When Ga₂Zn₃Se₆ [#5] is calculated with r²SCAN, the magnetic moment is 0.00 μB/atom.
We ran HSE on RaGe₂O₅ [#64] and found that its magnetic moment is 0.00 μB/atom.
We ran r²SCAN on Mn₆Ra₇O₁₉ [#12] and found that its magnetic moment is 0.00 μB/atom.
We ran r²SCAN on Hf₂NiN₂ [#139] and found that its magnetic moment is 0.00 μB/atom.
When Ta₂MgN₄ [#63] is calculated with r²SCAN, the magnetic moment is 0.00 μB/atom.
When Sc₄GeS₃ [#139] is calculated with r²SCAN, the magnetic moment is 0.00 μB/atom.
When GaNi₅Fe₂ [#65] is calculated with r²SCAN, the magnetic moment is 1.17 μB/atom.
We ran HSE on InBiS₂ [#14] and found that its magnetic moment is 0.00 μB/atom.